First-principles data

Formula & Symmetry & Case & Theory & Remark & Surface energy per unit area [J/m²] \\
\hline
M'-YTaO4 & P2/c & (010) surface, 16.3 Å film & DFT-PBE & doubtful: it includes the strain energy of another functional's geometry & 0.60 \\
Fe3Co & Cmmm & (010) surface, 6.0 Å film & DFT-PBE & - & 2.35 \\
zinc-blende AlAs & F-43m & (110) surface, 8.1 Å film & r2SCAN+rVV10 & doubtful: it includes the strain energy of another functional's geometry & 0.96 \\
InN$_{3}$Sc$_{2}$ (110) & I4/mmm & 4.6 Å film & PET-OMat-S (machine-learned potential) & - & 0.91 \\